LDA run on bilayer of α-In2Se3-type In2Te3 (fourfold side down) on α-In2Se3-type In2Te3 (fourfold side up) in AcBbA CbBaC stacking, sites labeled bottom to top, uppercase for anions and lowercase for cations (remark: not checked against measurements) finished: energy relative to AcBbA BaAcB stacking = -18.44 meV per unit cell, interlayer separation measured between the facing planes of atoms = 2.971 Å, interlayer shear phonon frequency with the layers treated as rigid = 14.6 cm⁻¹, rigid-layer LBM frequency = 19.0 cm⁻¹
optB86b-vdW run on bilayer of α-In2Se3-type Al2Te3 (fourfold side down) on α-In2Se3-type Al2Te3 (fourfold side up) midway between AcBbA BaAcB and AcBbA CbBaC stacking, sites labeled bottom to top, uppercase for anions and lowercase for cations (remark: not checked against measurements; sensitive to the choice of valence shells) finished: energy relative to AcBbA BaAcB stacking = 16.57 meV per unit cell, interlayer separation measured between the facing planes of atoms = 3.621 Å